First-principles data

crystal; space group; case; functional; result
TiCrCN; Pmmm; shear strain of +4.5% between the [010] and [001] directions; DFT (PBEsol); net magnetic moment μ 0.00 μ_B/atom
Zr₃Si₃N₈; Pm; -; PET-MAD-S 1.6 (machine-learned potential); wavenumber of the lowest-lying optical phonon at the Brillouin zone centre (negative if imaginary) 64.88 cm⁻¹